First-principles data

Compound, Space group, Theory, Remark, Result
TlAl3N4, Pmn2_1, r²SCAN, -, cell volume per atom 11.8 Å3/atom
Hg2GaSn, I-42d, the RPA on formation and cohesion (on r2SCAN's orbitals), from white Sn, compound formation energy from RPA total energies 0.08 eV atom⁻¹
ordered Sn0.5Si0.5O2, I4_1/amd, "r2SCAN, without spin-orbit coupling, over all directions", -, electron effective mass m* 0.31 m_0
SrCa2SiO5, I4/mcm, PBEsol, -, calculated density 4.07 g/cm³; energy relative to competing phases 28 meV atom⁻¹
SrMgTaN3, Cmcm, r²SCAN, -, net magnetic moment μ 0.00 μ_B/atom
NaSbTe2, Fd-3m, r2SCAN+rVV10, -, E_b (hydrogenic donor) 0.3 meV; effective donor Bohr radius a_D 225.6 angstrom; static dielectric constant for point-charge screening 91.6
TaNbMoBAs, Cmcm, r2SCAN+rVV10, -, calculated E_g 0.00 eV
Sc7ThN8, P4/mmm, r²SCAN, -, formation energy from the elements -2.04 eV atom⁻¹
ScZr5ZnSb, C2, r2SCAN+rVV10, -, formation energy from the elements -0.34 eV atom⁻¹
Tl2Zn3F8, C2/m, "r2SCAN+U, scaled to measurement", -, r²SCAN+U emission energy E_em of Mn²⁺ 2.01 eV
Ta5Ni13Pd2, I4/m, r²SCAN, -, bulk elastic modulus 241 GPa
ZrNbNi6, Cmmm, PBEsol, -, bulk elastic modulus 211 GPa
LuAl26B54, P6/mmm, PBEsol, -, calculated density 3.49 g/cm³; energy relative to competing phases 17 meV atom⁻¹; DOS at E_F 0.13 per eV per atom
Mg2SnSe4, Fd-3m, HSE06, -, calculated smallest direct gap 0.44 eV
radium nitrate, P-1, HSE06, -, calculated smallest direct gap 5.06 eV
CsRh4GeSiAs, Pmmm, r²SCAN, -, calculated density 7.23 g/cm³; cohesive energy of the solid 4.89 eV atom⁻¹; DOS at E_F 0.326 per eV per atom